[r²SCAN] SrMo2O7 [Cmme]: volume per atom = 17.4 Å3/atom
[r²SCAN] Ba3Pb3V4O16 [R3]: volume per atom = 15.5 Å3/atom
[r²SCAN] URuAl [P-62m] (remark: the crystal is unstable): energy released on reaction with ice = 3.86 eV per molecule
[r²SCAN+rVV10] Ca2Lu2S5 [Amm2]: heat of formation = -2.36 eV/atom